{"compound": "BeRbCl3", "space_group": "C2/m", "system": "neutral H interstitial, periodic cell with 30 atoms", "method": "HSE12s", "theoretical widest DOS gap near the Fermi level EF [eV]": 4.621, "theoretical highest occupied to lowest unoccupied eigenvalue gap [eV]": 4.621, "net spin magnetic moment per cell [μ_B]": 1, "largest on-site spin moment [μ_B]": 0.783}
{"compound": "Hg3Cd3Se2Te4", "space_group": "P1", "system": "neutral missing Cd atom (site 2 of 3), periodic cell with 24 atoms", "method": "HSE", "remark": "doubtful: the run may have ended in a false, metastable or unconverged electronic or spin state", "theoretical widest DOS gap near the Fermi level EF [eV]": 0.813, "theoretical highest occupied to lowest unoccupied eigenvalue gap [eV]": 0.019}